We ran r²SCAN on yttrium monoiodide (YI) (space group P$\bar{6}$m2) and found that its formation enthalpy is -0.94 eV/atom. When AuScS2 (space group R-3m) is calculated with r2SCAN+rVV10, the incompressibility is 73 GPa. We ran r²SCAN on InCsO$_{2}$ (space group R$\bar{3}$m) and found that its shear modulus is 46 GPa and its Young's modulus is 118 GPa. When Sc$_{2}$CuTlS$_{4}$ (space group P2/m) is calculated with r2SCAN+rVV10, the ρ$_{calc}$ is 4.96 g/cc, the decomposition energy (negative if stable) is 3 meV per atom and the E$_{coh}$ per atom is 4.96 eV/atom.